* Sc3HfZn4 (P4/mmm): HSE06 E_f -0.34 eV/atom
* Ni3NbSi4 (R3, #146): LDA N(E) within ~0.2 eV of E_F 0.507 states/eV per atom
* In2Au2Sb (P-3m1, #164), -3% uniaxial deformation along [11-20]: HSE06 N(E) within ~0.2 eV of E_F 0.352 states/eV per atom
* Ni2CuGa (P4/mmm), +4.5% shear strain between [110] and [001]: PET-OMat-S (machine-learned potential) strain energy 7.801 meV per atom, shear stress 4.759 GPa